{"compound": "Zr2VN3", "space_group": "P-6m2", "method": "DFT-PBE", "formation enthalpy [eV/atom]": -1.16}
{"compound": "FeRhPtAl", "space_group": "Pmmm", "method": "DFT (r2SCAN)", "remark": "doubtful: it includes the strain energy of another functional's geometry", "formation enthalpy [eV/atom]": -0.66}
{"compound": "Sn2ZrTiO6", "space_group": "P4mm", "method": "rSCAN", "remark": "doubtful: it includes the strain energy of another functional's geometry", "formation enthalpy [eV/atom]": -2.59}
{"compound": "V6PtPd", "space_group": "P4/mmm, no. 123", "method": "PET-OMat-S (machine-learned potential)", "formation enthalpy [eV/atom]": -0.18}
{"compound": "Hg2Zn4Se3Te3", "space_group": "P3m1", "method": "DFT (r2SCAN)", "formation enthalpy [eV/atom]": -0.50}
{"compound": "HfTaTi2O8", "space_group": "P-4m2, no. 115", "method": "DFT-PBE", "formation enthalpy [eV/atom]": -2.96}
{"compound": "In2S2Te", "space_group": "I4/mmm, no. 139", "method": "WC", "remark": "doubtful: it includes the strain energy of another functional's geometry", "formation enthalpy [eV/atom]": -0.10}
{"compound": "Ag3Zn3AlSn", "space_group": "Pm", "method": "DFT (r2SCAN)", "remark": "doubtful: it includes the strain energy of another functional's geometry", "formation enthalpy [eV/atom]": 0.09}